Calculated properties

Pd₆CuAuIn₂ in P1̄ was studied in DFT (PBEsol), where its density of states within about 0.4 eV of the Fermi level equals 0.430 states/eV per atom. La₂NiSb in Pnma was studied in optB88-vdW (remark: doubtful: it includes the strain energy of another functional's geometry), where its formation energy equals -0.79 eV/atom.